{"compound": "reaction H2* + O* → OH* + H* on Mo/N-terminated β-Mo2N(001)", "method": "RPBE//rev-vdW-DF2", "remark": "not checked against measurements", "reaction energy at infinite separation of the adsorbed species [eV]": -0.04}
{"compound": "interstitial O2 in an amorphous In–Ga–Zn oxide with atomic ratio In:Ga:Zn = 10:1:1", "system": "at a site beside a void where it rests at charge 0 as a triplet O2 molecule, with O bonded to no metal, and O bonded to no metal, Fermi level at the conduction band minimum, against O2 gas", "method": "HSE06 (relaxed in HSE06)", "remark": "a learned potential made the glass; not checked against measurements, and a related check on crystals missed; without dispersion; one site in one model; includes a lasting rearrangement of the glass", "formation energy in charge state -2 [eV]": 0.56}
{"compound": "a-InZnO (In:Zn = 1:2)", "system": "In atom (neighbours O at 2.09, 2.13, 2.16, 2.20 and 2.21 Å; nearest metal Zn at 3.14 Å; 2.42 Å from the defect) at an O vacancy (charge +1; the missing O was bonded to 3 In and 2 Zn; nearest metals Zn at 1.8 Å, In at 2.2 Å, In at 2.4 Å, Zn at 2.5 Å and In at 2.7 Å)", "method": "HSE06 on r2SCAN geometries", "remark": "not checked against measurements; a learned potential made the glass; it may ionize in a larger cell; this method's Ga and In couplings were 30 to 70% too small in two measured radicals; the isotropic part lacks core polarization; this form is never the stable one in HSE06", "Fermi contact term for ¹¹⁵In [MHz]": 100, "principal ¹¹⁵In hyperfine coupling constant of least magnitude [MHz]": 95.0, "second-strongest principal hyperfine coupling to the indium-115 nucleus [MHz]": 96.0, "principal ¹¹⁵In hyperfine coupling constant of greatest magnitude [MHz]": 108}
{"compound": "Hf-substituted perovskite SrTiO3 (1 Hf on Ti sites per 4 formula units)", "system": "(001) film at -2% biaxial strain, space group P4, pseudocubic axes a ≤ b, single domain at 0 K and fixed strain", "method": "PBEsol", "remark": "the same calculation in r2SCAN+rVV10 missed its lab check; for one orientation of the dopants; the cell is polar, so this may be a frozen ferroelectric's response; omits the quantum motion that keeps real SrTiO3 non-polar", "mean static relative permittivity": 97.7, "out-of-plane static dielectric constant": 41.2, "zero-frequency relative permittivity along a": 126, "static permittivity εb": 126, "total (ionic + electronic) dielectric constant in the c direction": 41.2}
{"compound": "amorphous InGaZnO4 (a-InGaZnO4)", "system": "metal with a share of the trapped electrons at interstitial H (charge -1; with two electrons trapped on metals)", "method": "r2SCAN", "remark": "such values missed their lab check; a learned potential made the glass; some sites may ionize in a larger cell; some sites include a lasting rearrangement of the glass; most sites are probably less stable than at charge +1", "absolute ⁷¹Ga C_Q (mean of 18 sites where that metal is Ga) [MHz]": 19.6, "lowest absolute value of e²qQ/h (C_Q) for ⁷¹Ga among 18 such sites occupied by gallium [MHz]": 6.8, "upper end of the range of unsigned ⁷¹Ga quadrupole couplings C_Q at 18 such gallium sites [MHz]": 35.2, "std. dev. (1σ) of abs(C_Q) for ⁷¹Ga over 18 sites where the atom is Ga [MHz]": 6.7}
{"compound": "α-alumina", "space_group": "R-3c, No. 167", "system": "Zr(Al) defect, charge 0, spin 1/2, about C1 symmetry, nucleus: Al with 6 O at 1.84 to 2.01 Å, 3.5 Å from the atom with the most spin", "method": "r2SCAN on HSE06 geometries", "remark": "the isotropic part lacks core polarization", "²⁷Al isotropic hyperfine coupling constant [MHz]": 25.8, "²⁷Al anisotropic hyperfine constant b (A∥ = a + 2b) [MHz]": 1.44}
{"compound": "orthorhombic zirconia", "space_group": "Pca2_1, No. 29", "system": "B(Zr) defect", "method": "HSE06", "shortest B–O separation, defect charge +3 [angstrom]": 1.35, "off-center distance of the B dopant, charge state +3 [angstrom]": 1.23, "shortest B–O separation, defect charge +2 [angstrom]": 1.42, "off-center distance of the B dopant, charge state +2 [angstrom]": 1.15, "shortest B–O separation, defect charge +1 [angstrom]": 1.47, "off-center distance of the B dopant, charge state +1 [angstrom]": 1.00}
{"compound": "the gas-phase dissociative electron attachment e⁻ + ScCl2Br → ScClBr + Cl⁻", "method": "r2SCAN-D4//ωB97X-D3(BJ)", "remark": "not checked against measurements", "thermochemical onset at 0 K [eV]": 1.68}
{"compound": "halite-type AlN with gadolinium replacing 16.7% of the host cations", "system": "stress-free, one quasi-random Al40Gd8N48 cell", "method": "r2SCAN", "remark": "not checked against measurements", "a [angstrom]": 4.286}
{"compound": "ferroelectric lithium tantalate", "system": "P(O) defect", "method": "DD-RSH-CAM", "remark": "an unsure finite-size correction; this method missed its lab check", "trap level Et − Ev (+7/+3) [eV]": 3.96, "trap depth Ec − Et (+7/+3) [eV]": 2.67}
{"compound": "Cl-covered m-HfO2(-111) (terminal: 2.3 nm⁻², bridging: 6.9 nm⁻²)", "system": "reaction Cl* + MoOCl4 → MoOCl5* (bound by one of its O in the place of that Cl), 1.31 nm² cell", "method": "r2SCAN+rVV10", "remark": "this method missed its lab check on barriers; includes the strain of a crowded layer", "activation barrier relative to the adsorbed state [eV]": 0.90, "ΔE‡ relative to the separated reactants [eV]": 0.28}
{"compound": "gaseous trimethyl(methylcyclopentadienyl)platinum (Pt(MeCp)Me3)", "system": "C atom (bonded to H, 2 C and Pt; C-C 1.41 to 1.43 Å, C-Pt 2.33 Å; one of 2 alike), isolated molecule", "method": "r2SCAN+rVV10", "C-H bond distance [angstrom]": 1.08}
{"compound": "rock-salt ZrN", "space_group": "Fm-3m", "system": "O migration by the interstitial mechanism, path: the lowest for long-range travel", "method": "PBEsol", "remark": "not checked against measurements", "lowest eigenvalue of the saddle-point elastic dipole tensor relative to the orientation-averaged ground state (positive for lattice expansion) [eV]": -18.9, "intermediate principal value of the saddle-point elastic dipole tensor relative to the orientation-averaged ground state (positive = expansive) [eV]": 13.5, "largest principal value of the saddle-point elastic dipole tensor relative to the orientationally averaged ground-state dipole tensor (positive for lattice expansion) [eV]": 20.9}
{"compound": "amorphous In-Ga-Zn oxide (In:Ga:Zn = 2:2:1)", "system": "O atom (bonded to 3 In and 1 Zn at 1.98 to 2.31 Å), defect-free, quenched sample 4", "method": "HSE06 on r2SCAN geometries", "remark": "such values missed their lab check; a learned potential made the glass", "¹⁷O C_Q [MHz]": 1.96}
{"compound": "SiO2/4H-SiC(1-100)", "system": "C atom (bonded to 3 Si at 1.79 Å; 0.0 Å from the defect's centre; 1.2 Å into the 4H-SiC from the interface) at a C dangling bond (backed by three Si) (charge -1; 1.2 Å into the 4H-SiC from the interface) in a stack", "method": "HSE06", "remark": "one small model of the interface", "q_C (IAO, ground state) [e]": -1.20}
{"compound": "Si dangling bond (O_3≡Si•) near the nitrided SiO2/Si(110) interface", "system": "6.1 Å into the amorphous SiO2 from interface 1, total charge 0, reaction: Si• + H2 → Si-H + H", "method": "r2SCAN+rVV10", "remark": "one path at one site in one model; the same calculation in HSE06 missed its lab check", "energy change from the isolated neutral dangling bond and gaseous H2 to the initial state [eV]": -0.11, "transition-state energy, ETS, with the bare neutral dangling bond and H2 in the gas phase as the energy zero [eV]": 0.35, "relative energy of the final state (zero: separated neutral dangling bond and H2 gas molecule) [eV]": 0.28, "total-energy change from separated reactants to separated products [eV]": 0.43}
{"compound": "polar orthorhombic (Pca21) HfO2 with Ca on 3.12% of the cation sites and compensating vacancies on 1.56% of the O sites", "system": "(001) film at +1% biaxial strain, one quasi-random Hf31CaO63 cell, uniform polarization reversal with the polar and spacer layers swapping roles", "method": "r2SCAN+rVV10", "mean displacement of the anion sublattice relative to the cation sublattice [angstrom]": 0.529, "path-averaged Z* per anion [e]": -1.91}
{"compound": "amorphous In-Ga-Zn oxide (In:Ga:Zn = 2:1:3)", "system": "O atom (of those within 4 Å) whose 1s level changes most at an O vacancy (charge +2)", "method": "LAK ΔSCF on r2SCAN geometries", "remark": "not checked against measurements; a learned potential made the glass; without the cell's charged background, about 0.2 eV higher per unit of positive charge; some sites include a lasting rearrangement of the glass", "site-averaged O 1s CLS (8 sites, site BE minus mean O BE in the defect-free film) [eV]": 0.33, "minimum ΔEB(O 1s) over 8 sites, referenced to the mean for O in the defect-free film [eV]": -0.30, "maximum ΔEB(O 1s) over 8 sites, referenced to the mean for O in the defect-free film [eV]": 1.22}
{"compound": "amorphous indium gallium zinc oxide with an atomic ratio of In:Ga:Zn = 2:1:1", "system": "O atom (bonded to 2 In and 1 Ga; 2.68 Å from the defect) at an O vacancy (charge 0; the missing O was bonded to 1 In, 1 Ga and 2 Zn; nearest metals In at 1.5 Å, Ga at 1.8 Å, Zn at 1.8 Å, Zn at 2.8 Å and Ga at 3.7 Å)", "method": "LAK on r2SCAN geometries", "remark": "such values missed their lab check; a learned potential made the glass", "¹⁷O C_Q [MHz]": 3.67}
{"compound": "cluster of 6 molybdenum atoms on the (101) face of α-cristobalite SiO2 bearing 4.9 silicon-hydrogen bonds per square nanometer", "system": "lowest form found, unreacted with the surface", "method": "r2SCAN+rVV10", "remark": "this method missed its lab check; rests on an intact structure that is metastable against reacting with the surface", "per-atom dissociation energy of the supported cluster into isolated adatoms [eV]": 2.55, "energy cost of splitting off one atom as an isolated adatom [eV]": 3.17, "energy per atom above the bulk-metal reference [eV]": 3.20, "binding energy per atom relative to free atoms (positive = bound) [eV]": 2.79, "dissociation energy into adsorbed 4-atom and 2-atom clusters [eV]": 4.29, "dissociation energy into adsorbed 3-atom and 3-atom clusters [eV]": 6.68}
{"compound": "ferroelectric orthorhombic (Pca2_1) Hf0.25Zr0.75O2 with 1.56% uncompensated oxygen vacancies (per O site)", "system": "stress-free, one quasi-random Zr24Hf8O63 cell, single domain, axis 1 the long one and 3 along the polarization as counted from fluorite", "method": "r2SCAN", "remark": "not checked against measurements", "33 component of the piezoelectric strain tensor d [pm/V]": -2.6, "31 component of the piezoelectric strain tensor d [pm/V]": -3.2, "32 component of the piezoelectric strain tensor d [pm/V]": -2.5, "15 component of the piezoelectric strain tensor d [pm/V]": -3.2, "24 component of the piezoelectric strain tensor d [pm/V]": 7.9, "d33,f (clamped film, along c) [pm/V]": -4.30}
{"compound": "bare Mo(110)", "system": "N atom (bonded to 3 C, and to Mo of the surface) of intact adsorbed NEt3, coverage 0.89 per nm²", "method": "r2SCAN ΔSCF on r2SCAN+rVV10 geometries", "remark": "its lab check passed, but had no case like this", "N 1s BE (vs. EF, one-point calibration to experiment) [eV]": 400.12}
{"compound": "cubic germanium", "space_group": "Fd-3m, No. 227", "system": "in biaxial tension in (110), equal strains in the plane, free along its normal", "method": "PBEsol", "remark": "not checked against measurements", "ideal biaxial tensile strength σid (first peak in true stress) [GPa]": 11.1, "nominal equibiaxial strain at the stress maximum [%]": 14}
{"compound": "a-InZnO (In:Zn = 1:3)", "system": "Zn atom (bonded to 4 O; 3.27 Å from the defect) at an O vacancy holding one H (charge -1; as H on metal; the missing O was bonded to 1 In and 3 Zn; nearest metals In at 1.4 Å, Zn at 1.8 Å, Zn at 2.1 Å, Zn at 2.7 Å and Zn at 3.3 Å)", "method": "r2SCAN", "remark": "not checked against measurements; a learned potential made the glass; it may ionize in a larger cell; metals trap two of the electrons, and in HSE06 such forms are almost never as stable as charge +1; without the cell's charged background, about 0.2 eV higher per unit of positive charge; with the core hole its sign may differ", "Zn 1s BE shift (initial state only) vs. mean Zn BE of the defect-free film [eV]": 0.18, "defect-induced initial-state shift in the Zn 1s binding energy of the same atom [eV]": 0.00}
{"compound": "clean Cu(111) surface", "system": "reaction Hf(OtBu)4 → C16H35HfO4* + H* (by C-H scission; Hf(OtBu)4 = tetrakis(tert-butoxo)hafnium) at a full inhibitor layer of ethanol (bound by EtOH → C2H5O* + ½ H2; 4.7 per nm²), less one molecule per cell,, 1.48 nm² cell", "method": "optB88-vdW//r2SCAN+rVV10", "remark": "not checked against measurements; the inhibitors move aside, over an unknown barrier", "ΔE‡ relative to the separated reactants [eV]": 0.59, "activation barrier relative to the adsorbed state [eV]": 1.84, "change in transition-state energy due to the inhibitor (inhibited − uninhibited, most favorable site on each) [eV]": 0.44, "reaction energy to the adsorbed products, relative to the separated reactants [eV]": -0.04}
{"compound": "gas-phase ion-pair process e⁻ + PO(OH)2 → PO(OH)⁺ + OH⁻ + e⁻", "method": "CCSD(T)//ωB97X-D3(BJ)", "remark": "not checked against measurements", "thermochemical onset at 0 K [eV]": 11.53}
{"compound": "a free-standing (111) film of 5 cation layers cut from monoclinic (P21/c) Hf0.5Zr0.5O2", "system": "Hf and Zr in alternate planes, with 4 × (O replaced by NH) on each face per 49 Å² cell", "method": "r2SCAN+rVV10", "remark": "not checked against measurements; sensitive to the arrangement of H", "average Bader charge on the cations of cation plane 1, counting from the surface of higher vacuum energy [e]": 2.54, "average Bader charge on the cations of cation plane 2, counting from the surface of higher vacuum energy [e]": 2.65, "average Bader charge on the cations of cation plane 3, counting from the surface of higher vacuum energy [e]": 2.66, "average Bader charge on the cations of cation plane 4, counting from the surface of higher vacuum energy [e]": 2.66, "average Bader charge on the cations of cation plane 5, counting from the surface of higher vacuum energy [e]": 2.54}
{"compound": "short-circuited Pt(001)/KNbO3(001)/Pt(001) capacitor with a tetragonal P4mm film", "system": "17 cation planes thick, ending in NbO2, fcc Pt strained to fit the film, abrupt single-domain model", "method": "LDA on r2SCAN+rVV10 geometries", "remark": "the same calculation in r2SCAN+rVV10 missed its lab check; sensitive to the k-mesh; carriers spilled into the film in r2SCAN+rVV10, so barriers and fields reflect a pinned band edge, not the interface; includes any change in the interface's bonding", "Φn(P away from electrode) − Φn(P toward electrode) [eV]": 0.45}
{"compound": "decomposition of surface-bound HCOOH to surface-bound CHOH and O on Rh(111) with 6.0 coadsorbed CO per nm²", "system": "1.01 nm² cell", "method": "r2SCAN+rVV10//rev-vdW-DF2", "remark": "the same calculation in rev-vdW-DF2 missed its lab check on clean surfaces' barriers; the slab's lower magnetic state isn't used; the clean surface's value is doubtful", "transition-state energy relative to that on the clean surface, both referenced to the gas phase [eV]": 0.02}
{"compound": "a (111) superlattice of rock-salt MgO and BeO", "system": "2 and 1 cation planes in turn, stress-free, space group Pc, pseudocubic axes a ≤ b ≤ c, single domain at 0 K and fixed strain", "method": "r2SCAN+rVV10 with PBEsol's Born charges and ε∞", "remark": "not checked against measurements; the rock-salt cell is probably only metastable; the rock-salt cell is far from its ideal form; functionals give different space groups; r2SCAN+rVV10 misses the rise in permittivity seen in real (Be,Mg)O films", "dielectric constant κ normal to the layers, averaged over the field range ±1 MV/cm": 9.35, "polarization induced by 1 MV/cm (normal to the layers, in the stiffer sense) [μC/cm²]": 0.74, "energy density stored at 1 MV/cm (normal to the layers, in the stiffer sense) [J/cm³]": 0.36, "polarization induced by 1 MV/cm (normal to the layers, in the softer sense) [μC/cm²]": 0.74, "energy density stored at 1 MV/cm (normal to the layers, in the softer sense) [J/cm³]": 0.38}
{"compound": "clean W(110) surface", "system": "HfCl4 adsorbed on a full inhibitor layer of 1,3-diisopropylimidazol-2-ylidene (bound by IiPr → C9H15N2* + ½ H2; 1.3 per nm²), 1.48 nm² cell", "method": "transition-state theory on optB88-vdW//r2SCAN+rVV10", "remark": "not checked against measurements; with estimated vibrations", "Arrhenius activation energy Ea,des for desorption of the intact molecule, T = 250 °C [eV]": 2.09, "log10 of the molecular desorption rate constant in s⁻¹ at 150 °C": -6.6, "log10 of the molecular desorption rate constant in s⁻¹ at 250 °C": -1.8, "log10 of the molecular desorption rate constant in s⁻¹ at 350 °C": 1.4}
{"compound": "H loss from adsorbed CH3CHCH2 to give CH2CHCH2* and H* on the Co/Si termination of CoSi(100) in the presence of preadsorbed Si (15.4 atoms nm⁻²)", "system": "1.17 nm² cell", "method": "harmonic transition-state theory on optB88-vdW//rev-vdW-DF2", "remark": "the same calculation in rev-vdW-DF2 missed its lab check on clean surfaces' barriers; the surface itself rearranges; the barrier may be too high, as the path starts above the reactants' lowest state; the layer rearranges into a higher form than its reference, and a lower one may exist", "log10 of the rate constant of the forward reaction in s⁻¹ at 200 °C": -3.4, "log10 of the rate constant of the forward reaction in s⁻¹ at 300 °C": -0.4, "log10 of the rate constant of the forward reaction in s⁻¹ at 400 °C": 1.8}